First-principles data

transition-state theory on r²SCAN+rVV10 with PBEsol's prefactor run on a single Al adatom on Al(111) with Mo in a quarter of its top layer (remark: not checked against measurements; the slab's magnetism may be an artefact; the added element's arrangement is assumed; the prefactor is assumed, and may be tenfold off) finished: single-path rate of place exchange between adatom and surface atom at 25 °C = 2.9e+08 s⁻¹, single-path rate of place exchange between adatom and surface atom at 100 °C = 1.9e+09 s⁻¹, single-path rate of place exchange between adatom and surface atom at 250 °C = 1.6e+10 s⁻¹, single-path rate of place exchange between adatom and surface atom at 400 °C = 5.3e+10 s⁻¹